DFT results

Formula; Space group; Theory; Calculated lowest direct band-gap energy E_dir [eV]
Cs2TeI6; Fm-3m; HSE06; 2.335